Simulation summary

compound  space group  case  theory  remark  (+/2+) double donor level above the valence band [eV]  (+/2+) double donor level below the conduction band [eV]  (0/+) donor level above the valence band [eV]  (0/+) donor level below the conduction band [eV]
SnZnAg2Te4  I-4  Sn_Zn defect  r²SCAN+rVV10 with HSE06 band edges  further charges may be stable  0.34  0.54  0.53  0.35